Computed values

Q: What does optB88-vdW give for a neutral W-on-Nb antisite (site 2 of 2) in NbWS4 (space group R3m) (36-atom cell)?
A: The density of states within about 0.4 eV of the Fermi energy is 0.338 states/eV per atom.